First-principles data

With DFT (r2SCAN), we obtain for lanthanum lutetium oxide (#74) a ρ of 8.105 g/cm³, a ⟨dNN⟩ of 2.229 Å, an a of 5.934 Å, a lattice parameter b of 8.486 Å, a c of 5.889 Å and a ⟨dNN⟩ (Lu site, 6-fold coordination) of 2.210 Å. Calculations on Zn3Y2O6 (zinc yttrium oxide) (#160) with DFT (r2SCAN) yield a ρ of 5.172 g/cm³, a ⟨dNN⟩ of 2.021 Å, an a of 3.539 Å, a c of 41.73 Å and a ⟨dNN⟩ (Zn site, 4-fold coordination) of 2.061 Å. With DFT (r2SCAN), we obtain for Mo4Rh8Co3Ir (Cm) a ρ of 12.04 g/cm³, a ⟨dNN⟩ of 2.624 Å, an a of 10.79 Å, a lattice parameter b of 8.615 Å, a c of 5.395 Å and a lattice parameter β (conventional cell) of 119.9 degrees. With DFT (PBEsol), we obtain for BiSbSe3 (#9) a ρ of 7.002 g/cm³, a ⟨dNN⟩ of 2.717 Å, an a of 10.49 Å, a lattice parameter b of 7.452 Å, a c of 7.256 Å and a lattice parameter β (conventional cell) of 108.3 degrees. With DFT (r2SCAN), we obtain for ZrTi3Co2Pb2 intermetallic (#6) a ρ of 8.639 g/cm³, a ⟨dNN⟩ of 2.463 Å, an a of 5.669 Å, a lattice parameter b of 3.885 Å, a c of 6.698 Å and a lattice parameter β (conventional cell) of 91.55 degrees. With DFT (PBEsol), we obtain for Na3CrH6 (sodium chromium hydride) (#12) a ρ of 1.904 g/cm³, a ⟨dNN⟩ of 1.875 Å, an a of 9.281 Å, a lattice parameter b of 5.369 Å, a c of 5.410 Å and a lattice parameter β (conventional cell) of 124.7 degrees. With DFT (PBEsol), we obtain for MnNi5Al4 intermetallic (#123) a ρ of 6.449 g/cm³, a ⟨dNN⟩ of 2.477 Å, an a of 2.866 Å, a c of 14.30 Å and a first-shell ⟨d⟩ at the Ni site of 2.569 Å. Calculations on Hf2Cu6C (hafnium copper carbide) (#225) with DFT (PBEsol) yield a ρ of 10.71 g/cm³, a ⟨dNN⟩ of 2.177 Å, an a of 7.749 Å and a first-shell ⟨d⟩ at the Cu site of 2.016 Å. Calculations on V4Mo3Ni intermetallic (#123) with DFT (r2SCAN) yield a ρ of 8.241 g/cm³, a ⟨dNN⟩ of 2.612 Å, an a of 3.056 Å, a c of 11.88 Å and a ⟨dNN⟩ (Ni site, 14-fold coordination) of 2.753 Å. With DFT (r2SCAN), we obtain for IrSn intermetallic (#63) a ρ of 13.25 g/cm³, a ⟨dNN⟩ of 2.703 Å, an a of 3.996 Å, a lattice parameter b of 6.912 Å, a c of 5.643 Å and a closest interatomic contact involving iridium of 2.703 Å. Calculations on YNiSn2 intermetallic (#63) with DFT (r2SCAN) yield a ρ of 7.297 g/cm³, a ⟨dNN⟩ of 2.676 Å, an a of 4.288 Å, a lattice parameter b of 18.67 Å, a c of 4.378 Å and a first-shell ⟨d⟩ at the Sn site of 2.610 Å. With HSE06+D3, we obtain for C6H4O4 (#14) a ρ of 1.651 g/cm³, a ⟨dNN⟩ of 1.196 Å, an a of 6.156 Å, a lattice parameter b of 3.694 Å, a c of 12.47 Å and a lattice parameter β (conventional cell) of 96.19 degrees.